Relaxed structures from a DFT study of an O vacancy near the interface of Al2O3 on Ge(001)

They can include metastable forms and reference structures, such as a clean host or a free molecule. Learned potentials proposed many of the starting structures, and made any amorphous part.

A periodic cell (Al52Ge96H4O89), relaxed in r2SCAN:
241
Lattice="11.3521 0 0 0 11.3521 0 0.9681 0.4424 29.8057" pbc="T T T"
O 8.461 8.611 0.042
Ge 4.99 10.536 0.449
Ge 4.014 3.877 0.512
Ge 2.19 1.952 0.625
Ge 7.46 1.4 0.697
Ge 10.582 4.792 0.675
Ge 1.034 6.479 0.791
Ge 7.386 7.307 0.81
Ge 9.832 9.616 0.847
Ge 5.946 2.95 1.868
Ge 0.292 2.961 1.901
Ge 3.3 0.208 1.954
Ge 2.998 5.624 1.956
Ge 5.8 8.722 1.96
Ge 8.838 5.764 2.087
Ge 0.199 8.396 2.075
Ge 8.733 11.34 2.172
Ge 1.72 10.034 3.246
Ge 4.423 7.167 3.3
Ge 10.262 1.487 3.36
Ge 7.311 4.362 3.371
Ge 4.615 1.566 3.474
Ge 1.678 4.251 3.498
Ge 7.292 9.939 3.533
Ge 10.135 7.177 3.618
Ge 0.336 0.083 4.776
Ge 8.773 2.909 4.764
Ge 5.905 5.807 4.775
Ge 3.052 8.595 4.759
Ge 5.955 0.098 4.894
Ge 3.136 2.904 4.897
Ge 0.26 5.708 4.89
Ge 8.736 8.605 4.973
Ge 4.486 10.006 6.219
Ge 1.711 1.477 6.279
Ge 7.396 1.515 6.271
Ge 10.172 4.304 6.254
Ge 4.533 4.383 6.252
Ge 1.669 7.189 6.251
Ge 7.31 7.159 6.303
Ge 10.227 10.061 6.251
Ge 8.822 0.116 7.691
Ge 0.259 2.913 7.665
Ge 5.957 2.952 7.662
Ge 8.775 5.741 7.673
Ge 3.111 5.789 7.669
Ge 0.255 8.609 7.67
Ge 5.91 8.626 7.671
Ge 3.118 11.411 7.684
Ge 4.543 1.509 9.088
Ge 10.22 1.527 9.121
Ge 7.382 4.34 9.098
Ge 1.682 4.358 9.082
Ge 4.512 7.212 9.09
Ge 10.185 7.181 9.101
Ge 1.681 10.02 9.081
Ge 7.364 10.04 9.086
Ge 3.077 2.903 10.498
Ge 8.791 2.935 10.529
Ge 5.97 5.8 10.455
Ge 11.634 5.784 10.53
Ge 3.084 8.616 10.493
Ge 8.768 8.615 10.518
Ge 5.993 11.488 10.532
Ge 11.659 11.463 10.496
Ge 4.543 4.369 11.805
Ge 10.236 4.323 11.94
Ge 7.334 7.19 11.945
Ge 4.497 10.057 11.865
Ge 10.213 10.085 11.876
Ge 1.673 1.497 11.997
Ge 7.423 1.539 12.008
Ge 1.684 7.247 11.963
Ge 3.166 5.759 13.243
Ge 5.925 3.03 13.294
Ge 8.818 5.763 13.312
Ge 5.864 8.655 13.295
Ge 11.616 8.748 13.345
Ge 11.546 2.851 13.448
Ge 3.133 11.417 13.386
Ge 8.938 11.49 13.406
Ge 1.791 4.305 14.632
Ge 7.345 10.077 14.606
Ge 4.646 1.483 14.712
Ge 4.468 7.194 14.74
Ge 10.185 7.289 14.674
Ge 7.439 4.317 14.763
Ge 1.632 10.146 14.912
Ge 10.12 1.61 15.133
Ge 11.759 5.875 15.832
Ge 6.448 0.495 15.973
Ge 6.262 6.062 15.982
Ge 8.565 8.569 16.024
Ge 3.109 2.791 16.086
Ge 2.78 8.357 16.139
Ge 7.945 2.471 16.352
Ge 0.566 0.443 16.559
O 7.474 7.233 16.678
O 1.487 7.067 16.818
H 11.04 5.188 17.005
O 1.774 1.911 17.079
O 6.388 3.161 17.363
O 3.601 9.116 17.449
O 9.128 9.479 17.378
H 5.929 11.524 17.362
O 3.584 3.557 17.629
O 5.769 5.866 17.712
O 8.72 2.34 18.041
O 11.7 11.026 18.089
O 6.496 9.161 18.189
Al 5.253 4.235 18.373
Al 6.613 7.354 18.542
Al 1.853 3.156 18.553
Al 1.002 6.787 18.585
Al 4.798 9.186 18.672
O 1.692 5.109 18.8
Al 7.069 2.44 18.959
O 11.425 3.072 18.967
Al 8.366 9.373 18.983
O 5.795 1.307 19.198
O 1.284 8.358 19.181
O 10.769 6.233 19.341
O 8.148 7.581 19.406
Al 11.702 9.805 19.385
Al 9.883 2.231 19.521
O 5.075 7.699 19.58
O 6.632 3.984 19.716
O 4.378 4.795 19.807
O 10.074 9.175 19.847
O 4.471 10.424 19.894
Al 11.222 4.595 20.018
O 7.73 10.671 20.028
O 2.501 3.024 20.209
Al 6.046 11.311 20.178
O 8.122 1.91 20.332
Al 2.721 4.947 20.313
Al 9.804 7.449 20.342
O 10.273 0.717 20.561
O 9.785 3.76 20.663
O 1.362 10.733 20.694
Al 5.64 4.461 21.105
O 2.972 6.596 21.073
Al 3.106 10.518 21.051
Al 8.538 0.337 21.346
O 1.081 4.971 21.273
Al 4.534 7.528 21.271
Al 8.423 3.146 21.584
Al 11.626 0.471 21.667
O 5.673 6.153 21.696
O 11.204 7.396 21.75
O 8.806 6.991 21.838
Al 2.709 2.414 21.859
Al 1.424 6.606 21.941
O 6.312 11.578 21.947
O 3.47 0.693 21.983
O 4.594 3.316 22.021
O 3.523 9.047 21.981
O 6.283 8.551 22.103
O 7.285 4.231 22.339
Al 7.095 7.011 22.275
O 0.983 1.919 22.352
O 8.832 1.703 22.561
O 8.517 10.375 22.7
Al 4.949 0.662 22.993
Al 10.069 7.123 23.08
Al 6.786 9.889 23.128
O 11.295 10.945 23.192
O 2.6 3.288 23.491
O 1.805 6.638 23.59
Al 4.32 3.499 23.746
Al 3.861 9.172 23.731
O 5.143 10.455 23.834
O 7.39 6.465 23.956
Al 9.789 10.284 23.991
Al 0.934 2.73 24.102
Al 7.145 4.614 24.086
O 10.431 5.797 24.242
O 10.003 8.488 24.195
Al 8.908 1.849 24.266
O 4.862 1.873 24.272
O 4.48 7.685 24.266
O 10.327 2.91 24.439
O 5.319 4.794 24.495
O 7.4 2.757 24.58
Al 1.074 10.994 24.608
O 2.614 10.085 24.661
Al 0.835 5.942 24.757
O 7.123 9.134 24.872
O 9.041 11.6 25.019
O 1.371 1.306 25.133
O 0.916 4.254 25.255
Al 4.862 6.418 25.309
Al 10.006 4.415 25.414
Al 7.62 7.473 25.395
O 11.246 10.108 25.604
O 8.191 4.724 25.663
Al 10.711 8.289 25.948
Al 5.195 1.459 25.981
O 12.036 7.079 26.09
O 6.605 0.425 26.206
Al 7.375 3.248 26.297
Al 6.445 10.01 26.316
O 6.282 6.828 26.449
O 9.027 7.625 26.423
Al 3.255 10.179 26.4
O 3.754 0.636 26.471
O 3.72 5.851 26.517
O 5.628 3.085 26.72
Al 8.437 11.699 26.773
Al 2.203 1.532 26.902
O 2.905 3.21 26.879
O 8.482 2.163 27.021
O 2.792 8.52 26.975
O 4.896 9.647 26.97
Al 1.004 3.942 27.082
O 10.456 4.038 27.071
Al 4.249 4.271 27.211
Al 2.121 6.842 27.297
O 1.73 11.014 27.28
O 7.936 9.974 27.358
Al 11.292 10.58 27.457
O 10.047 0.445 27.566
O 12.018 2.252 27.586
O 10.671 8.933 27.655
Al 10.192 2.315 27.806
O 1.568 5.304 27.942
Al 8.944 8.604 27.978
Al 6.193 6.709 28.251
Al 3.837 8.635 28.494
O 5.368 5.004 28.584
O 7.875 7.283 28.874
H 5.548 10.512 28.885
O 2.71 1.391 29.016
O 2.516 7.414 29.003
O 5.206 7.778 29.093
Al 2.14 11.087 29.06
H 10.847 4.942 29.175
O 11.767 10.772 29.331
O 9.622 2.575 29.476
O 3.304 9.961 29.508
O 7.277 0.737 29.683

A periodic cell (Al52Ge96H4O89), relaxed in r2SCAN:
241
Lattice="11.3521 0 0 0 11.3521 0 0.9681 0.4424 29.8057" pbc="T T T"
O 8.445 8.592 0.03
Ge 4.975 10.547 0.433
Ge 3.945 3.885 0.503
Ge 7.448 1.413 0.661
Ge 2.174 1.959 0.665
Ge 10.582 4.807 0.74
Ge 1.029 6.505 0.806
Ge 7.345 7.308 0.794
Ge 9.815 9.613 0.83
Ge 5.926 2.964 1.828
Ge 0.287 2.966 1.944
Ge 3.297 0.211 1.962
Ge 2.984 5.634 1.971
Ge 5.777 8.735 1.955
Ge 8.802 5.781 2.083
Ge 0.181 8.414 2.08
Ge 8.723 11.356 2.145
Ge 4.412 7.178 3.306
Ge 1.71 10.043 3.251
Ge 10.242 1.488 3.37
Ge 7.29 4.357 3.359
Ge 4.61 1.584 3.466
Ge 1.665 4.274 3.522
Ge 7.282 9.957 3.516
Ge 10.119 7.184 3.615
Ge 0.325 0.089 4.781
Ge 8.754 2.913 4.766
Ge 5.897 5.813 4.772
Ge 3.039 8.603 4.765
Ge 5.948 0.113 4.887
Ge 3.131 2.917 4.899
Ge 0.24 5.722 4.904
Ge 8.721 8.62 4.963
Ge 4.477 10.019 6.216
Ge 1.702 1.487 6.279
Ge 7.384 1.521 6.277
Ge 10.153 4.311 6.258
Ge 4.528 4.392 6.257
Ge 1.657 7.2 6.259
Ge 7.301 7.169 6.298
Ge 10.217 10.066 6.252
Ge 8.814 0.122 7.694
Ge 0.249 2.921 7.666
Ge 5.949 2.96 7.668
Ge 3.102 5.797 7.672
Ge 8.762 5.752 7.676
Ge 5.901 8.636 7.669
Ge 11.596 8.619 7.677
Ge 3.11 11.421 7.685
Ge 4.534 1.517 9.092
Ge 10.213 1.534 9.123
Ge 7.373 4.349 9.103
Ge 1.674 4.365 9.085
Ge 4.505 7.222 9.091
Ge 10.177 7.189 9.106
Ge 1.673 10.03 9.084
Ge 7.356 10.046 9.087
Ge 3.069 2.911 10.503
Ge 8.786 2.944 10.532
Ge 5.962 5.81 10.46
Ge 11.628 5.791 10.534
Ge 3.077 8.625 10.495
Ge 8.761 8.623 10.523
Ge 5.987 11.495 10.535
Ge 11.653 11.472 10.501
Ge 4.537 4.376 11.81
Ge 10.233 4.329 11.945
Ge 4.492 10.064 11.867
Ge 10.207 10.092 11.882
Ge 1.668 1.504 12.004
Ge 7.418 1.545 12.011
Ge 7.329 7.197 11.95
Ge 1.68 7.254 11.966
Ge 3.162 5.766 13.248
Ge 5.922 3.037 13.298
Ge 8.814 5.769 13.316
Ge 5.859 8.662 13.299
Ge 11.614 8.755 13.348
Ge 3.132 11.425 13.39
Ge 8.934 11.499 13.414
Ge 11.543 2.858 13.456
Ge 1.791 4.311 14.639
Ge 7.34 10.082 14.611
Ge 4.647 1.489 14.719
Ge 4.467 7.198 14.745
Ge 10.185 7.294 14.676
Ge 7.44 4.32 14.768
Ge 1.634 10.151 14.916
Ge 10.119 1.617 15.144
Ge 11.759 5.882 15.837
Ge 6.447 0.498 15.984
Ge 6.262 6.064 15.987
Ge 8.563 8.572 16.024
Ge 3.113 2.797 16.095
Ge 2.782 8.363 16.147
Ge 7.94 2.478 16.369
Ge 0.574 0.451 16.563
O 7.48 7.232 16.678
O 1.488 7.071 16.823
H 11.041 5.195 17.012
O 1.781 1.917 17.088
O 6.398 3.162 17.368
O 9.131 9.487 17.372
H 5.923 11.527 17.37
O 3.607 9.119 17.455
O 3.592 3.562 17.638
O 5.771 5.869 17.716
O 8.729 2.345 18.055
O 11.716 11.019 18.084
O 6.503 9.16 18.187
Al 5.262 4.239 18.389
Al 1.868 3.166 18.568
Al 1.01 6.787 18.59
Al 6.618 7.355 18.55
Al 4.807 9.187 18.678
O 1.707 5.117 18.818
Al 7.084 2.45 18.979
O 11.439 3.082 18.974
Al 8.373 9.379 18.979
O 5.805 1.322 19.214
O 1.296 8.354 19.193
O 10.776 6.232 19.341
O 8.158 7.586 19.404
Al 11.717 9.806 19.387
Al 9.898 2.239 19.531
O 5.084 7.701 19.587
O 6.638 3.996 19.71
O 4.386 4.787 19.827
O 10.084 9.18 19.837
O 4.487 10.433 19.892
Al 11.239 4.603 20.034
O 7.741 10.683 20.019
O 2.51 3.034 20.225
Al 6.058 11.322 20.187
Al 2.734 4.957 20.337
Al 9.811 7.455 20.336
O 8.136 1.921 20.355
O 10.29 0.715 20.552
O 9.812 3.757 20.686
O 1.382 10.74 20.687
Al 5.659 4.447 21.122
O 2.997 6.601 21.1
Al 3.126 10.528 21.052
Al 8.553 0.336 21.347
O 1.092 4.999 21.294
Al 4.564 7.533 21.289
Al 8.463 3.134 21.621
Al 11.643 0.473 21.659
O 5.69 6.143 21.694
O 11.207 7.418 21.731
O 8.819 6.985 21.835
Al 2.751 2.411 21.866
Al 1.436 6.649 21.936
O 3.499 0.69 21.996
O 4.621 3.294 22.047
O 3.536 9.055 21.972
O 6.335 11.575 21.957
O 6.298 8.539 22.083
O 1.007 1.914 22.345
O 7.308 4.235 22.325
Al 7.11 6.996 22.272
O 8.891 1.682 22.579
O 8.531 10.348 22.674
Al 4.978 0.66 23.021
Al 10.087 7.121 23.068
Al 6.8 9.873 23.116
O 11.316 10.92 23.175
O 2.621 3.286 23.491
O 1.762 6.748 23.6
Al 3.88 9.167 23.718
Al 4.342 3.469 23.788
O 5.168 10.437 23.832
O 7.4 6.451 23.954
Al 9.801 10.261 23.95
Al 0.954 2.726 24.079
Al 7.159 4.596 24.081
O 10.448 5.799 24.235
O 4.516 7.667 24.196
O 10.023 8.476 24.197
Al 8.95 1.843 24.295
O 4.886 1.852 24.311
O 10.371 2.919 24.448
O 7.444 2.772 24.53
O 5.336 4.788 24.485
Al 1.088 10.969 24.591
Al 0.845 5.949 24.741
O 2.643 10.089 24.651
O 7.142 9.105 24.857
O 9.091 11.562 24.993
O 1.384 1.288 25.101
O 0.96 4.272 25.233
Al 4.887 6.403 25.253
Al 10.008 4.428 25.412
Al 7.626 7.445 25.397
O 11.297 10.068 25.612
O 8.217 4.724 25.66
Al 10.709 8.274 25.95
Al 5.251 1.489 26.051
O 12.014 7.011 26.151
O 6.649 11.739 26.182
Al 7.402 3.224 26.275
Al 6.457 9.988 26.294
O 3.616 6.052 26.406
O 6.266 6.819 26.44
O 9.036 7.594 26.423
Al 3.282 10.219 26.385
O 3.789 0.635 26.487
Al 8.47 11.662 26.733
Al 2.216 1.521 26.829
O 8.623 2.147 26.844
O 5.779 2.985 26.8
O 2.909 3.181 26.755
O 4.901 9.62 26.948
Al 1.01 3.914 27.029
O 2.729 8.617 27.001
O 10.524 4.104 27.076
Al 2.126 6.939 27.248
O 7.947 9.942 27.342
O 1.737 11.056 27.276
Al 3.636 4.605 27.438
O 12.024 2.241 27.541
Al 11.313 10.553 27.452
O 10.057 11.757 27.583
O 10.674 8.908 27.656
Al 10.214 2.292 27.768
O 1.919 5.17 27.908
Al 8.941 8.581 27.971
Al 6.117 6.719 28.231
Al 3.806 8.679 28.499
O 5.085 5.079 28.578
O 7.824 7.271 28.866
H 5.54 10.521 28.866
O 2.683 1.436 29.045
O 2.459 7.424 28.983
O 5.163 7.804 29.094
Al 2.136 11.127 29.053
H 10.987 4.981 29.162
O 11.775 10.75 29.324
O 9.575 2.595 29.404
O 3.291 9.995 29.525
O 7.278 0.726 29.67

A periodic cell (Al52Ge96H4O89), relaxed in HSE06:
241
Lattice="11.3521 0 0 0 11.3521 0 0.9681 0.4424 29.8057" pbc="T T T"
O 8.451 8.587 0.027
Ge 3.933 3.879 0.512
Ge 4.962 10.53 0.46
Ge 7.43 1.41 0.655
Ge 2.167 1.951 0.684
Ge 10.585 4.8 0.755
Ge 1.025 6.506 0.809
Ge 7.349 7.312 0.786
Ge 9.811 9.613 0.821
Ge 5.914 2.96 1.832
Ge 3.287 0.2 1.978
Ge 0.293 2.966 1.967
Ge 2.98 5.635 1.977
Ge 5.787 8.729 1.973
Ge 8.797 5.78 2.083
Ge 0.174 8.416 2.082
Ge 8.722 11.361 2.138
Ge 4.412 7.175 3.314
Ge 1.702 10.038 3.261
Ge 10.239 1.486 3.377
Ge 7.282 4.355 3.36
Ge 4.605 1.582 3.473
Ge 1.666 4.28 3.536
Ge 7.288 9.962 3.522
Ge 10.114 7.183 3.618
Ge 0.321 0.086 4.79
Ge 8.749 2.913 4.768
Ge 5.894 5.81 4.779
Ge 3.038 8.601 4.772
Ge 5.947 0.114 4.893
Ge 3.131 2.917 4.909
Ge 0.236 5.726 4.91
Ge 8.721 8.622 4.97
Ge 4.477 10.019 6.221
Ge 1.699 1.487 6.285
Ge 7.383 1.522 6.284
Ge 10.149 4.311 6.262
Ge 4.529 4.391 6.267
Ge 1.655 7.2 6.267
Ge 7.298 7.17 6.303
Ge 10.216 10.065 6.263
Ge 8.812 0.122 7.702
Ge 11.599 2.923 7.671
Ge 5.948 2.959 7.678
Ge 3.1 5.796 7.68
Ge 8.76 5.753 7.681
Ge 5.899 8.636 7.676
Ge 11.596 8.618 7.687
Ge 3.11 11.422 7.691
Ge 4.533 1.516 9.101
Ge 10.212 1.536 9.13
Ge 7.373 4.35 9.112
Ge 1.672 4.364 9.092
Ge 4.503 7.222 9.099
Ge 10.175 7.187 9.115
Ge 1.673 10.03 9.092
Ge 7.355 10.045 9.096
Ge 3.068 2.91 10.511
Ge 8.784 2.944 10.54
Ge 5.961 5.811 10.468
Ge 11.627 5.79 10.543
Ge 3.075 8.623 10.505
Ge 8.76 8.622 10.533
Ge 5.988 11.495 10.544
Ge 11.654 11.474 10.507
Ge 4.537 4.375 11.818
Ge 4.493 10.062 11.875
Ge 10.209 10.093 11.887
Ge 1.668 1.505 12.012
Ge 7.419 1.545 12.022
Ge 10.233 4.327 11.955
Ge 7.329 7.194 11.961
Ge 1.678 7.253 11.978
Ge 5.924 3.039 13.308
Ge 3.159 5.763 13.257
Ge 8.816 5.767 13.327
Ge 5.857 8.658 13.309
Ge 11.614 8.759 13.359
Ge 3.133 11.424 13.395
Ge 8.939 11.5 13.42
Ge 11.54 2.854 13.465
Ge 1.785 4.309 14.649
Ge 7.342 10.086 14.61
Ge 4.642 1.495 14.724
Ge 10.179 7.3 14.686
Ge 7.44 4.319 14.782
Ge 4.467 7.192 14.754
Ge 1.644 10.148 14.924
Ge 10.122 1.61 15.155
Ge 11.763 5.894 15.846
Ge 6.448 0.504 15.98
Ge 6.262 6.064 16.004
Ge 8.553 8.574 16.035
Ge 3.103 2.794 16.107
Ge 2.788 8.357 16.159
Ge 7.939 2.479 16.378
Ge 0.582 0.445 16.566
O 7.466 7.243 16.68
O 1.5 7.072 16.824
H 11.047 5.22 17.031
O 1.776 1.911 17.09
O 6.397 3.161 17.378
O 9.121 9.483 17.38
H 5.928 11.513 17.363
O 3.622 9.105 17.461
O 3.585 3.553 17.645
O 5.784 5.862 17.729
O 8.729 2.351 18.055
O 11.72 11.003 18.078
O 6.505 9.159 18.208
Al 5.267 4.232 18.4
Al 1.868 3.165 18.576
Al 1.006 6.779 18.592
Al 6.621 7.358 18.562
Al 4.81 9.182 18.689
O 1.706 5.114 18.818
Al 7.084 2.437 18.979
O 11.439 3.082 18.979
Al 8.38 9.37 18.99
O 5.828 1.288 19.2
O 1.288 8.345 19.188
O 10.775 6.224 19.343
O 8.162 7.58 19.408
Al 11.719 9.799 19.384
Al 9.897 2.241 19.538
O 5.087 7.697 19.595
O 6.626 3.973 19.723
O 4.385 4.785 19.832
O 10.09 9.17 19.839
O 4.492 10.426 19.9
Al 11.238 4.598 20.034
O 7.755 10.672 20.033
O 2.509 3.034 20.232
Al 6.072 11.303 20.19
Al 2.732 4.954 20.336
Al 9.815 7.449 20.342
O 8.143 1.913 20.353
O 10.299 0.719 20.559
O 9.809 3.754 20.683
O 1.388 10.731 20.687
Al 5.654 4.444 21.128
O 2.992 6.597 21.102
Al 3.132 10.523 21.058
Al 8.564 0.334 21.35
O 1.092 4.994 21.288
Al 4.561 7.527 21.294
Al 8.457 3.132 21.617
Al 11.654 0.467 21.661
O 5.689 6.141 21.696
O 11.201 7.403 21.732
O 8.817 6.987 21.842
Al 2.756 2.408 21.871
Al 1.43 6.637 21.935
O 3.503 0.686 21.995
O 3.541 9.051 21.979
O 6.334 11.561 21.958
O 4.618 3.292 22.05
O 6.299 8.531 22.093
O 1.018 1.905 22.35
O 7.308 4.238 22.32
Al 7.108 6.991 22.278
O 8.886 1.685 22.577
O 8.535 10.348 22.676
Al 4.979 0.651 23.019
Al 10.086 7.116 23.072
Al 6.803 9.871 23.113
O 11.328 10.915 23.176
O 2.626 3.276 23.495
O 1.747 6.735 23.596
Al 3.889 9.163 23.724
Al 4.347 3.459 23.789
O 5.173 10.432 23.833
Al 9.81 10.258 23.943
O 7.394 6.446 23.958
Al 0.959 2.719 24.08
Al 7.157 4.593 24.077
O 10.444 5.797 24.241
O 4.509 7.659 24.203
O 10.028 8.474 24.195
O 4.888 1.843 24.308
Al 8.954 1.844 24.294
O 10.377 2.916 24.437
O 7.443 2.771 24.512
O 5.334 4.781 24.486
Al 1.095 10.965 24.596
Al 0.837 5.947 24.745
O 2.651 10.089 24.655
O 7.139 9.101 24.856
O 9.1 11.557 24.979
O 1.387 1.284 25.102
O 0.957 4.269 25.23
Al 4.886 6.396 25.256
Al 10.009 4.416 25.405
Al 7.619 7.444 25.397
O 8.218 4.712 25.649
O 11.3 10.065 25.609
Al 10.704 8.274 25.946
Al 5.255 1.482 26.049
O 12.014 7.018 26.147
O 6.656 11.736 26.17
Al 7.406 3.211 26.254
Al 6.456 9.989 26.286
O 3.618 6.054 26.415
O 6.263 6.812 26.442
O 9.029 7.595 26.419
Al 3.286 10.223 26.389
O 3.786 0.642 26.494
Al 8.477 11.654 26.71
Al 2.211 1.523 26.827
O 8.64 2.138 26.795
O 5.796 2.968 26.794
O 2.901 3.185 26.775
O 4.902 9.629 26.942
Al 1.004 3.913 27.026
O 2.731 8.621 27.007
O 10.521 4.099 27.07
Al 2.122 6.945 27.247
O 7.946 9.944 27.332
O 1.734 11.06 27.273
Al 11.309 10.553 27.444
O 12.017 2.241 27.534
Al 3.616 4.616 27.451
O 10.662 8.912 27.645
O 10.053 11.754 27.574
Al 10.208 2.288 27.754
O 1.903 5.179 27.901
Al 8.933 8.584 27.962
Al 6.105 6.72 28.229
Al 3.791 8.678 28.506
O 5.07 5.067 28.592
O 7.812 7.282 28.869
H 5.532 10.486 28.899
O 2.446 7.423 28.986
Al 2.127 11.128 29.049
O 2.658 1.437 29.072
O 5.147 7.798 29.087
H 10.995 4.955 29.178
O 11.769 10.739 29.315
O 9.531 2.585 29.374
O 3.279 9.998 29.523
O 7.246 0.721 29.707

A periodic cell (Al52Ge96H4O89), relaxed in HSE06:
241
Lattice="11.3521 0 0 0 11.3521 0 0.9681 0.4424 29.8057" pbc="T T T"
O 8.468 8.608 0.034
Ge 4.009 3.872 0.515
Ge 4.985 10.521 0.473
Ge 2.191 1.945 0.639
Ge 7.45 1.396 0.692
Ge 10.589 4.783 0.694
Ge 1.034 6.478 0.791
Ge 7.393 7.312 0.797
Ge 9.832 9.614 0.834
Ge 5.94 2.945 1.87
Ge 0.305 2.96 1.923
Ge 3.294 0.197 1.966
Ge 2.999 5.624 1.956
Ge 5.813 8.716 1.975
Ge 8.835 5.765 2.085
Ge 0.196 8.396 2.073
Ge 8.738 11.342 2.165
Ge 4.426 7.164 3.304
Ge 1.715 10.029 3.252
Ge 10.263 1.486 3.365
Ge 7.307 4.36 3.369
Ge 4.611 1.564 3.478
Ge 1.683 4.258 3.508
Ge 7.301 9.944 3.538
Ge 10.132 7.178 3.618
Ge 0.334 0.079 4.782
Ge 8.772 2.909 4.763
Ge 5.905 5.804 4.779
Ge 3.052 8.593 4.762
Ge 5.956 0.1 4.897
Ge 3.137 2.905 4.904
Ge 0.259 5.712 4.893
Ge 8.738 8.607 4.978
Ge 4.487 10.006 6.22
Ge 1.709 1.476 6.283
Ge 7.397 1.516 6.275
Ge 10.17 4.305 6.255
Ge 4.535 4.382 6.26
Ge 1.669 7.19 6.256
Ge 7.309 7.159 6.305
Ge 10.229 10.06 6.259
Ge 8.821 0.116 7.696
Ge 0.258 2.915 7.668
Ge 5.958 2.951 7.668
Ge 8.775 5.742 7.676
Ge 3.11 5.788 7.674
Ge 0.256 8.609 7.678
Ge 5.91 8.626 7.675
Ge 3.12 11.411 7.687
Ge 4.543 1.509 9.094
Ge 10.219 1.53 9.125
Ge 7.382 4.341 9.104
Ge 1.681 4.358 9.087
Ge 4.511 7.213 9.095
Ge 10.185 7.181 9.107
Ge 1.683 10.021 9.086
Ge 7.364 10.039 9.091
Ge 3.076 2.903 10.504
Ge 8.79 2.937 10.535
Ge 5.97 5.803 10.46
Ge 11.635 5.784 10.537
Ge 3.083 8.616 10.5
Ge 8.768 8.614 10.525
Ge 5.994 11.489 10.539
Ge 11.661 11.466 10.497
Ge 4.543 4.37 11.809
Ge 10.238 4.322 11.947
Ge 4.498 10.056 11.87
Ge 10.216 10.086 11.876
Ge 1.673 1.499 12.003
Ge 7.424 1.539 12.016
Ge 1.683 7.248 11.972
Ge 7.335 7.189 11.954
Ge 3.165 5.758 13.249
Ge 5.926 3.034 13.3
Ge 8.821 5.763 13.32
Ge 5.864 8.653 13.301
Ge 11.617 8.754 13.352
Ge 3.135 11.419 13.388
Ge 8.945 11.492 13.408
Ge 11.544 2.85 13.454
Ge 1.787 4.306 14.639
Ge 7.349 10.082 14.602
Ge 4.643 1.49 14.716
Ge 4.469 7.191 14.746
Ge 10.181 7.297 14.68
Ge 7.439 4.319 14.773
Ge 1.643 10.146 14.917
Ge 10.123 1.604 15.138
Ge 11.765 5.89 15.837
Ge 6.452 0.502 15.966
Ge 6.264 6.064 15.996
Ge 8.557 8.573 16.032
Ge 3.102 2.791 16.096
Ge 2.787 8.356 16.149
Ge 7.948 2.475 16.355
Ge 0.575 0.441 16.559
O 7.462 7.247 16.678
O 1.499 7.072 16.816
H 11.045 5.218 17.021
O 1.77 1.909 17.079
O 6.387 3.163 17.369
O 9.12 9.478 17.384
H 5.941 11.509 17.352
O 3.616 9.107 17.452
O 3.58 3.552 17.634
O 5.783 5.863 17.722
O 8.722 2.351 18.035
O 11.705 11.013 18.079
O 6.499 9.165 18.208
Al 5.259 4.231 18.382
Al 1.854 3.159 18.558
Al 1 6.782 18.583
Al 6.617 7.36 18.55
Al 4.802 9.184 18.68
O 1.694 5.11 18.796
Al 7.068 2.43 18.953
O 11.426 3.076 18.967
Al 8.374 9.368 18.991
O 5.816 1.278 19.182
O 1.277 8.352 19.174
O 10.769 6.23 19.338
O 8.154 7.579 19.408
Al 11.706 9.801 19.378
Al 9.882 2.238 19.521
O 5.078 7.699 19.585
O 6.622 3.962 19.727
O 4.378 4.797 19.809
O 10.081 9.169 19.846
O 4.475 10.421 19.899
Al 11.221 4.594 20.013
O 7.744 10.664 20.04
O 2.501 3.029 20.212
Al 6.06 11.297 20.179
O 8.131 1.904 20.321
Al 2.72 4.948 20.309
Al 9.809 7.447 20.345
O 10.283 0.725 20.564
O 9.779 3.762 20.652
O 1.368 10.728 20.691
Al 5.635 4.463 21.109
O 2.968 6.595 21.073
Al 3.112 10.517 21.053
Al 8.552 0.339 21.343
O 1.081 4.97 21.263
Al 4.531 7.525 21.272
Al 8.412 3.15 21.567
Al 11.638 0.47 21.665
O 5.673 6.155 21.695
O 11.197 7.384 21.747
O 8.804 6.996 21.841
Al 2.715 2.416 21.86
Al 1.418 6.599 21.936
O 6.308 11.567 21.946
O 3.473 0.693 21.98
O 4.59 3.318 22.021
O 3.528 9.047 21.984
O 6.286 8.55 22.109
O 7.285 4.238 22.332
Al 7.094 7.012 22.277
O 0.993 1.914 22.352
O 8.824 1.714 22.55
O 8.521 10.384 22.701
Al 4.948 0.656 22.99
Al 10.067 7.123 23.081
Al 6.789 9.894 23.12
O 11.306 10.945 23.189
O 2.604 3.284 23.491
O 1.787 6.629 23.583
Al 4.322 3.493 23.744
Al 3.869 9.171 23.733
O 5.147 10.454 23.833
O 7.385 6.466 23.957
Al 9.797 10.289 23.986
Al 0.938 2.727 24.099
Al 7.143 4.615 24.079
O 10.425 5.799 24.244
O 10.006 8.492 24.189
O 4.861 1.867 24.267
Al 8.908 1.854 24.253
O 4.473 7.68 24.268
O 10.329 2.909 24.427
O 5.319 4.79 24.49
O 7.397 2.758 24.562
Al 1.081 10.995 24.609
O 2.622 10.088 24.662
Al 0.824 5.945 24.758
O 7.12 9.137 24.867
O 9.045 11.606 25.004
O 1.374 1.307 25.128
O 0.91 4.254 25.246
Al 4.864 6.415 25.307
Al 10.005 4.407 25.404
Al 7.613 7.478 25.391
O 8.191 4.715 25.649
O 11.245 10.112 25.594
Al 10.704 8.293 25.939
Al 5.191 1.459 25.977
O 12.034 7.093 26.08
O 6.605 0.432 26.195
Al 7.372 3.241 26.276
Al 6.443 10.019 26.304
O 6.282 6.826 26.446
O 9.019 7.633 26.415
Al 3.258 10.184 26.401
O 3.75 0.644 26.476
O 3.731 5.848 26.519
O 5.63 3.085 26.71
Al 8.441 11.702 26.751
Al 2.198 1.539 26.895
O 2.906 3.213 26.886
O 8.484 2.162 26.995
O 2.795 8.523 26.976
O 4.896 9.658 26.959
Al 0.998 3.947 27.073
O 10.451 4.036 27.061
Al 4.254 4.27 27.206
Al 2.115 6.85 27.292
O 7.933 9.986 27.345
O 1.726 11.021 27.271
Al 11.287 10.586 27.444
O 10.046 0.451 27.551
O 12.014 2.258 27.574
O 10.658 8.944 27.638
Al 10.186 2.318 27.793
O 1.555 5.315 27.919
Al 8.935 8.614 27.964
Al 6.181 6.71 28.245
Al 3.823 8.634 28.496
O 5.364 4.994 28.592
O 7.863 7.298 28.872
H 5.547 10.477 28.913
O 2.688 1.398 29.034
O 2.502 7.416 29.002
Al 2.132 11.092 29.049
O 5.191 7.772 29.083
H 10.868 4.92 29.188
O 11.762 10.764 29.318
O 9.592 2.569 29.454
O 3.295 9.968 29.496
O 7.251 0.734 29.716
